DFT results

HISS predicts that ordered SrSiAs0.5P1.5 (C2) has a polycrystalline longitudinal sound velocity of 5.212 km s⁻¹, a polycrystalline transverse sound velocity of 2.763 km s⁻¹ and a Debye temperature ΘD from the average sound velocity of 321.2 K.
HSE06 hybrid DFT gives W3Nb2MoRu3Ni3 (P-1) a calculated band gap Eg of 0.00 eV.